First-principles data

Task: estimate the r2SCAN+rVV10 result for the reaction InCl(g) → InCl* (adsorption of a growth species) on H/GaP(001)-(2×2) (one H on each dimer, 1.18 nm² cell).
Answer: shortest bond from the adsorbed In to the surface's P 2.87 Å, Hirshfeld charge of the adsorbed In atom 0.24 e and Hirshfeld charge of the adsorbed Cl atom -0.28 e